Calculated properties

According to optPBE-vdW, Hf3SeS5 (space group R3, no. 146) has a formation enthalpy of -1.70 eV per atom.